| formula | symmetry | system | functional | result |
|---|---|---|---|---|
| Ir | Fm-3m, cubic | atomic fluorine adsorbed on the (111) surface, unreconstructed (332) vicinal face with 12.5 Å terraces, close-packed B ledges (triangular microfacets) decorated with one fluorine atom per 8.1 Å, each attached to 1 Ir of the ledge's top edge | GGA-PBEsol | height relative to the unrelaxed step edge 1.61 angstrom; in-plane offset Δx from the unrelaxed step edge in the step-down direction 0.88 angstrom; minimum F-Ir distance 1.92 angstrom |
| Cu | Fm-3m | adsorbed atomic I on the (100) surface, unreconstructed, with the step along [011], on the vicinal (9 -1 1) surface with terraces 11.4 Å wide, one I per 7.6 Å of step, with I at the step, bonded to 2 Cu of the terrace, 1 Cu of the step's edge and 2 Cu of the step's foot | GGA-PBEsol | height relative to the unrelaxed step edge 0.36 angstrom; in-plane offset Δx from the unrelaxed step edge in the step-down direction 2.70 angstrom; minimum I-Cu distance 2.71 angstrom |